First-principles data

With r²SCAN+rVV10, we obtain for LaZr2Pd2 (No. 139) (remark: doubtful: it includes the strain energy of another functional's geometry) a formation energy of -0.5 eV/atom.
Calculations on C7H9NO6S (No. 2) with r²SCAN+D3(BJ) yield a longest distance from S to its first shell of neighbours of 1.575 Å.
With GGA-PBEsol, we obtain for KRb5Ag2Br4 (No. 12) an elastic Debye temperature of 125.6 K.
With r²SCAN+D3(BJ), we obtain for C14H18Br2N2Pd (No. 2) (external pressure of 2 GPa) (remark: doubtful) a hole mass (harmonic mean over directions) of 4.138 m_e.